{"formula": "CuAu-ordered GaAlAs2", "sg": "P-4m2", "case": "substitutional W on the Al site, alloy with an ordered atomic arrangement", "xc": "r2SCAN", "shortest W–As bond length, q = +1 [Å]": 2.47, "off-center displacement of W (charge state +1) [Å]": 0.02, "shortest W–As bond length, q = 0 [Å]": 2.45, "off-center displacement of W (charge state 0) [Å]": 0.02, "shortest W–As bond length, q = -1 [Å]": 2.43, "off-center displacement of W (charge state -1) [Å]": 0.01}
{"formula": "monoclinic As2Te3", "case": "substitutional W on the As site, Wyckoff position 4i, 6-fold coordinated by Te, average bond length 2.87 Å", "xc": "r²SCAN+rVV10", "remark": "this charge state isn't settled", "shortest W–As bond length, q = -1 [Å]": 2.61, "off-center displacement of W (charge state -1) [Å]": 0.58}